First-principles data

Formula & Theory & Remark & Work of separation per unit area [J m⁻²] \\
\hline
Im-3m Nb(100) on Pc Ag2ZnSiS4(010) & r2SCAN+rVV10 & this method failed a lab check: work of separation & 2.37 \\